First-principles data

complex of F with a Si dangling bond (back-bond atoms: Ge, O, Si) near the interface of HfO2/SiO2 on Si0.75Ge0.25(001) held at the in-plane lattice constant of Si, 0.6 Å into the Si0.75Ge0.25 from interface 1, the upper (001) face of Si0.75Ge0.25 against SiO2
functional: HSE
remark: one site in one model; the site was built around H, so may be tight; a lower structure may be missing; not checked against measurements
binding energy (positive if bound) relative to interstitial F 6.5 Å into the Si0.75Ge0.25 (Fermi level at the VBM of Si0.75Ge0.25): 2.63 eV
binding energy (positive if bound) relative to interstitial F 6.5 Å into the Si0.75Ge0.25 (Fermi level at mid-gap of Si0.75Ge0.25): 3.36 eV
binding energy (positive if bound) relative to interstitial F 6.5 Å into the Si0.75Ge0.25 (Fermi level at the CBM of Si0.75Ge0.25): 3.25 eV